First-principles data

We ran r²SCAN on B5 Bi2 P2 Sb1 (space group #160) (under biaxial strain of -2.4% in the (11-20) plane) and found that its cell volume per atom is 16 Å³/atom.
When In1 V2 (space group #63) is calculated with TM (remark: doubtful: the cell isn't fully relaxed), the ΔHf is 0.1 eV/atom.
When Ag1 Cu1 Pd7 Sn3 (space group #44) is calculated with HISS, the calculated energy band gap is 0.0 eV.
When P1 Sn1 Ti2 (space group #194) is calculated with PET-OMat-S (machine-learned potential), the bulk modulus is 105 GPa.
We ran HSE06+D3(BJ) on C31H16Br2N9 (space group #2) (under an applied pressure of 3 GPa) (remark: doubtful: the cell isn't fully relaxed) and found that its calculated lowest direct bandgap is 0.228 eV.
We ran GLLB-SC on ordered RuAs1.5P0.5 (space group #6) (under biaxial strain of -1.2% in the (001) plane) and found that its calculated lowest direct bandgap is 1.151 eV.
We ran MACE-MPA-0 (machine-learned potential) on Cd7 S5 Se1 Te1 (space group #160) and found that its ΔHf is -0.5 eV/atom.
We ran SevenNet-l3i5 (machine-learned potential) on Ag1 Au3 Sn3 (space group #8) (under biaxial strain of +0.5% in the (100) plane) and found that its E(ε) − E(0) is 0.132 meV/atom and its mean in-plane stress σ∥ (positive = tensile) is 0.194 GPa.
When Bi4 Cd3 Cu4 Sn1 (space group #215) is calculated with PET-OMAD-S (machine-learned potential), the cell volume per atom is 22 Å³/atom.
When Mo3Cr2 (space group P4/mmm) is calculated with MN12-SX, the calculated energy band gap is 0.0 eV.
We ran MS2 on an ultrathin sheet of ordered InBr0.5I0.5 (remark: doubtful) and found that its ionization potential is 5.8 eV.
When As1 Cd1 O1 Y1 (space group #129) is calculated with r²SCAN, the calculated energy band gap is 1.3 eV.
We ran PBEsol on Cd1 Co1 F5 (space group #71) (remark: doubtful: two programs disagree under PBEsol) and found that its spin polarization near the Fermi level is -85.40 %.
When MnB (space group Cmcm) is calculated with LDA, the electronic DOS in a window of about ±0.2 eV centered on the Fermi energy is 0.491 states/eV per atom, the mean Fermi velocity ⟨vF⟩ is 3.045 10⁵ m/s and the spin polarization near the Fermi level is 7.68 %.
When Pt1 Zn8 (space group #139) (at the lattice parameters of PtPd8) is calculated with WC, the electronic DOS in a window of about ±0.2 eV centered on the Fermi energy is 0.298 states/eV per atom.
When Al3PtAu2 (space group P4/mmm) is calculated with PBEsol, the cell volume per atom is 15 Å³/atom.